{"formula": "amorphous 2:2:1 indium-gallium-zinc oxide", "case": "O atom (bonded to 1 In, 1 Ga and 1 Zn; to 2 In, 1 Ga and 1 Zn without the defect; 1.56 Å from the defect) at interstitial H (charge +1; as a hydroxyl; nearest metals Zn at 2.4 Å, In at 2.6 Å, In at 2.7 Å, Zn at 2.8 Å and Ga at 2.9 Å)", "xc": "HSE06 on r²SCAN geometries", "remark": "such values missed their lab check; a learned potential made the glass", "¹⁷O quadrupole coupling constant (C_Q) [MHz]": -4.12}
{"formula": "amorphous SiO2 film surface with an areal OH density of 4.1/nm²", "case": "reaction O-H* + SiMe(NMe2)3 → O-SiMe(NMe2)2* + HNMe2 (SiMe(NMe2)3 = tris(dimethylamino)(methyl)silane), 1.45 nm² cell, gas at 10 Pa", "xc": "transition-state theory on optB88-vdW//r²SCAN+rVV10", "remark": "r2SCAN+rVV10 missed its lab check on sticking probabilities; one patch of a glass that a learned potential made; the slab has a lower form", "activation energy of the reaction from the adsorbed state, from the local Arrhenius slope at 250 °C [eV]": 0.80, "common logarithm of the forward reaction rate coefficient (per second, from the adsorbed state) at 250 °C": 4.4, "log10 of the backward rate constant (s⁻¹) at 250 °C": -0.4, "log10 of the reactive sticking probability at 250 °C": -2.8}
{"formula": "the gas-phase reaction S(OiPr)2 → S(OH)(OiPr) + propene", "xc": "ωB97M-V//PBE0-D3(BJ)", "remark": "not checked against measurements", "one-step enthalpy of the transition state relative to the reactants at 298 K [kJ mol⁻¹]": 236.2, "Δ‡G (one step, 298 K, 1 bar) [kJ mol⁻¹]": 230, "Δ‡G (one step, 500 K, 1 bar) [kJ mol⁻¹]": 227, "Δ‡G (one step, 700 K, 1 bar) [kJ mol⁻¹]": 224}
{"formula": "an isolated pair of neutral Li and W atoms", "case": "lowest electronic state found, relative to the separate atoms", "xc": "scalar-relativistic ωB97M-V", "remark": "not checked against measurements; lacks spin-orbit coupling, which matters here", "interaction potential at an internuclear distance of 2.2 Å [eV]": -1.272}
{"formula": "gas-phase electron–ReOF3 collision process yielding the ReOF2⁺ fragment ion, a neutral F atom and 2 free electrons", "xc": "CCSD(T)//ωB97X-D3(BJ)", "remark": "not checked against measurements; a ground state's spin is unsure", "thermochemical onset at 0 K [eV]": 13.62}
{"formula": "H-passivated Si(111)", "case": "reaction Si2H6(g) + H* → SiH3* + SiH4(g) (exchange with a surface group; the molecule's Si atom gives one of its own H atoms to the leaving group, and takes the surface's) at a surface Si atom, 1.15 nm² cell", "xc": "r²SCAN+rVV10", "zero-point vibrational energy (ZPVE) correction to the barrier height, measured from the adsorbed state [eV]": -0.03, "ΔZPE of the transition state relative to the separated reactants [eV]": -0.01, "zero-point energy correction to the adsorption energy before reaction [eV]": 0.02, "ΔZPE of reaction (separated reactants → separated products) [eV]": -0.01}
{"formula": "Ge:ZrO2 in the antipolar Pbca phase, 6.25 cation% Ge", "case": "clamped to the polar phase's (111) plane at -2% biaxial strain, in its own lowest orientation, one quasi-random Zr30Ge2O64 cell", "xc": "HSE06 on r²SCAN+rVV10 geometries", "remark": "not checked against measurements", "highest occupied state relative to that of the polar Pca2_1 film (anion alignment) [eV]": 0.09, "CBM position referenced to the CBM of the polar Pca21 film, using anion alignment [eV]": -0.30}
{"formula": "CH3NCH(ads) → CH3(ads) + HCN(ads) on mixed-terminated (Si/Ti) Ti5Si3(0001)", "xc": "RPBE//rev-vdW-DF2", "remark": "not checked against measurements; its magnetic state may differ from rev-vdW-DF2's; the program warned about an electronic state", "ΔE_rxn (species adsorbed separately) [eV]": -1.63}
{"formula": "elementary step cyclo[CH2CH2CH2CH2CH]_ads → cyclo[CH2CH2CH2CHCH]_ads + H_ads at the Al-terminated Al3Ta(110) surface", "xc": "optB88-vdW//rev-vdW-DF2", "remark": "the same calculation in rev-vdW-DF2 missed its lab check", "activation barrier relative to the adsorbed reactant [eV]": 1.03}
{"formula": "CH3OH* dissociation to CH2OH* + H* on Ni-terminated δ-Ni2Si(100) (cell axes ordered b < a < c)", "xc": "harmonic transition-state theory on optB88-vdW//rev-vdW-DF2", "remark": "the same calculation in rev-vdW-DF2 missed its lab check on barriers", "log10(k_f/s⁻¹) at 200 °C": 2.3, "log10(k_f/s⁻¹) at 300 °C": 4.0, "log10(k_f/s⁻¹) at 400 °C": 5.2, "lg(k_rev/s⁻¹) at 300 °C, site-normalised, unit coverages": 8.7, "base-10 logarithm of the reactive sticking coefficient at 300 °C": -5.0}
{"formula": "gas-phase addition reaction of VOCl3 with SiH4 giving VH(SiH3O)Cl3", "xc": "PBE0-D3(BJ)//ωB97X-D3(BJ)", "remark": "not checked against measurements", "ΔH_r(T = 298 K) [kJ mol⁻¹]": 7.7}
{"formula": "free-standing 2H-MoTe2 monolayer with an adsorbed Hf atom", "xc": "dielectric-dependent range-separated hybrid r²SCAN", "preferred charge state when the Fermi level lies at the middle of the band gap [e]": 1, "upper limit of the stable charge-state range [e]": 1, "minimum stable defect charge q_min [e]": -1}
{"formula": "amorphous 2:1:2 indium-gallium-zinc oxide", "case": "28 Zn atoms, defect-free, quenched sample 3", "xc": "DFT (r2SCAN)", "remark": "such values missed their lab check; a learned potential made the glass", "site-averaged absolute value of C_Q for ⁶⁷Zn (all Zn sites) [MHz]": 19.5, "mean zinc-67 quadrupolar coupling magnitude C_Q for the 19 atoms with 4 oxygen nearest neighbours [MHz]": 20.3, "mean zinc-67 quadrupolar coupling magnitude C_Q for the 8 atoms with 5 oxygen nearest neighbours [MHz]": 18.3}
{"formula": "gas-phase dissociative electron attachment e⁻ + Si(NMe2)(OMe) → Si(OMe)⁻ + NMe2", "xc": "B2GP-PLYP-D3(BJ)//ωB97X-D3(BJ)", "remark": "not checked against measurements", "thermochemical onset at 0 K [eV]": 3.57}
{"formula": "an isolated pair of neutral Ca and Cs atoms", "case": "lowest electronic state found, relative to the separate atoms", "xc": "scalar-relativistic PBE0", "remark": "not checked against measurements", "interaction potential at an internuclear distance of 0.6 Å [eV]": 1057.5, "interaction potential at an internuclear distance of 0.7 Å [eV]": 638.3, "interaction potential at an internuclear distance of 0.8 Å [eV]": 413.3, "interaction potential at an internuclear distance of 0.9 Å [eV]": 281.3, "interaction potential at an internuclear distance of 1 Å [eV]": 195.6, "interaction potential at an internuclear distance of 1.1 Å [eV]": 135.5}
{"formula": "am-InGaZnO4", "case": "In atom (neighbours O at 2.10, 2.20, 2.23, 2.24 and 2.41 Å; H at 1.80 Å; nearest metal Zn at 3.09 Å; 1.8 Å from the defect) at an O vacancy holding one H (charge -1; as H on metal; the missing O was bonded to 3 In and 1 Ga; nearest metals Ga at 1.5 Å, Zn at 1.9 Å, Ga at 2.2 Å, Zn at 3.2 Å and Ga at 3.3 Å)", "xc": "DFT (r2SCAN)", "remark": "such values missed their lab check, which had only other elements; a learned potential made the glass; metals trap two of the electrons, and in HSE06 such forms are almost never as stable as charge +1", "¹¹⁵In C_Q [MHz]": -290, "asymmetry parameter η of the electric field gradient tensor": 0.73}
{"formula": "AuAl2", "sg": "Fm-3m", "case": "brittle cleavage parallel to the (110) crystallographic plane, fluorite-type structure, cut between atomic planes 2.12 Å apart, with Au and Al outermost on both sides", "xc": "DFT (r2SCAN)", "traction at a rigid opening displacement of 1.4 Å [GPa]": 9.74, "traction at a rigid opening displacement of 1.9 Å [GPa]": 4.38, "traction at a rigid opening displacement of 2.6 Å [GPa]": 1.56, "traction at a rigid opening displacement of 3.6 Å [GPa]": 0.41}
{"formula": "Ge", "case": "point defect Nb_{Ge}", "xc": "DD-RSH-CAM", "remark": "a charge may not be stable; a further charge may be stable; this method missed its lab check", "max. stable charge state q [e]": 1, "lowest stable charge state q [e]": -2}
{"formula": "elementary step cyclo[CCCH(O)CHCHCH]* + O* -> cyclo[CCCCH(O)CHCH]* + OH* on the Mo(321) surface", "xc": "r²SCAN+rVV10//rev-vdW-DF2", "remark": "the same calculation in rev-vdW-DF2 missed its lab check", "E_a relative to separately adsorbed reactants [eV]": 1.99}
{"formula": "amorphous Si3N4 with 4.3 NH2 and 4.3 NH per nm²", "case": "reaction Mo(CO)6 → Mo(CO)5* + CO at a full inhibitor layer of trichloro(propyl)silane (bound by Si(nPr)Cl3 + H* → SiC3H7Cl2* + HCl; 2.6 per nm²), 1.16 nm² cell", "xc": "optB88-vdW//r²SCAN+rVV10", "remark": "not checked against measurements; its edge-sharing tetrahedra may be unusually reactive; one patch of a glass that a learned potential made; the slab has a lower form", "saddle-point energy relative to the isolated reactants [eV]": 1.63, "activation energy from the adsorbed state [eV]": 2.44, "shift of the transition-state energy by the inhibitor, inhibited less uninhibited surface, each at its best site [eV]": 1.20, "final-state energy with products adsorbed, relative to reactants at infinite separation [eV]": 0.94, "overall energy change of reaction from isolated reactants to isolated products [eV]": 0.96}
{"formula": "gas-phase proton-transfer reaction ScCl3 + CH3OH → Sc(CH3O)Cl2 + HCl", "xc": "ωB97M-V//ωB97X-D3(BJ)", "remark": "this method missed its lab check on transition metals' reaction enthalpies", "ΔH_r(T = 298 K) [kJ mol⁻¹]": 9.0, "reaction free energy ΔG at 100 °C and 1 bar [kJ mol⁻¹]": 6.0, "reaction free energy ΔG at 200 °C and 1 bar [kJ mol⁻¹]": 5.6, "reaction free energy ΔG at 300 °C and 1 bar [kJ mol⁻¹]": 5.2, "reaction free energy ΔG at 400 °C and 1 bar [kJ mol⁻¹]": 4.8}
{"formula": "bare tungsten(110)", "case": "reaction MoO2Cl2 → MoO2Cl* + Cl* at a full inhibitor layer of butanal (bound by butanal → C4H7O* + ½ H2; 4.0 per nm²), less one molecule per cell,, 1.48 nm² cell", "xc": "rev-vdW-DF2//r²SCAN+rVV10", "remark": "not checked against measurements", "final-state energy with products adsorbed, relative to reactants at infinite separation [eV]": -3.60}
{"formula": "gaseous TiCl(NMe2)2", "case": "name: chlorobis(dimethylamido)titanium", "xc": "B2GP-PLYP-D3(BJ)//ωB97X-D3(BJ)", "remark": "not checked against measurements; an electronic state is unsure", "EA_vert [eV]": -0.09}
{"formula": "wurtzite BeO", "case": "point defect B_{i}", "xc": "r²SCAN with HSE06 band edges", "remark": "a lower state may be missing; the guest may have taken a host atom's site; an unsure finite-size correction; such peaks were too low in GaN", "emission peak energy for radiative hole capture in charge state +2 [eV]": 1.80}
{"formula": "amorphous 1:2:1 indium-gallium-zinc oxide", "case": "O atom (bonded to 4 Zn; to 3 Zn without the defect; 2.99 Å from the defect) at an O vacancy holding one H (charge -1; as H on metal; the missing O was bonded to 1 In, 2 Ga and 1 Zn; nearest metals Zn at 1.8 Å, In at 2.2 Å, Ga at 2.4 Å, Ga at 3.1 Å and Zn at 3.4 Å)", "xc": "LAK on r²SCAN geometries", "remark": "such values missed their lab check; a learned potential made the glass; it may ionize in a larger cell; metals trap two of the electrons, and in HSE06 such forms are almost never as stable as charge +1; the sign means little, as η is near 1", "¹⁷O quadrupole coupling constant (C_Q) [MHz]": -1.62}
{"formula": "gas-phase dissociative ionization e⁻ + ZnEtPh → ZnEt⁺ + Ph + 2 e⁻", "xc": "B2GP-PLYP-D3(BJ)//ωB97X-D3(BJ)", "remark": "not checked against measurements", "thermochemical onset at 0 K [eV]": 10.45}
{"formula": "bulk Al2O3", "sg": "R-3c", "case": "etch reaction 1/2 Al2O3(s) + 3 Hhfac(g) → Al(hfac)3(g) + 1.5 H2O(g)", "xc": "RPBE//r²SCAN+rVV10", "remark": "only r2SCAN+rVV10 has a lab check's verdict", "energy of the overall reaction per atom removed [eV]": -0.61}
{"formula": "Sc9Ni5Ge8", "sg": "Immm", "case": "r2SCAN structure, axes a < b < c", "xc": "DFT (r2SCAN)", "specific Sharvin conductance, (111) plane [×10¹⁵ S/m²]": 0.392}
{"formula": "*CH3CH2CH3 → *CH3CH2CH2 + *H on theta-CuAl2(001) (Al-terminated)", "xc": "rev-vdW-DF2", "length of the breaking C-H bond in the transition state [Å]": 1.50, "imaginary frequency of the transition state (magnitude, rigid slab) [cm⁻¹]": 1335, "net adsorbate charge at the transition state from Bader analysis [e]": -0.86, "change in forward activation energy on including zero-point energy [eV]": -0.16}
{"formula": "Si30C10O55H30 supercell representing OSG (SiCOH) with 1 terminal methyl per 3 Si", "case": "reaction Si-O + H2 → Si-H + H-O of one molecule with one Si-O bond, mean over 3 typical bonds", "xc": "PBE0-D3(BJ) on r²SCAN+rVV10 geometries", "remark": "the same calculation in r2SCAN+rVV10 missed its lab check on reaction energies; the glass is a bond-switching model", "ΔE_r with respect to the isolated gas molecule and the empty glass host (exothermic if < 0) [eV]": 1.30}
{"formula": "clean TiO2(110) (rutile)", "case": "reaction Ti(CF3COO)* + CF3COOH(g) → Ti(CF3COO)2* + H* (on O) at a top Ti atom (originally bonded to 5 O), 1.15 nm² cell", "xc": "r²SCAN+rVV10", "remark": "not checked against measurements; a state may be metastable; sensitive to the slab's thickness", "ΔE_uptake of the ligand [eV]": -1.07}
{"formula": "gaseous Pt(CO)3(py)", "case": "py: pyridine", "xc": "PBE0-D3(BJ)", "d(Pt-C), centre to ligand [Å]": 1.911, "d(Pt-N), centre to ligand [Å]": 2.458, "IAO atomic charge at the Pt center [e]": 0.68, "net atomic charge of the central platinum atom by Bader partitioning [e]": 0.33}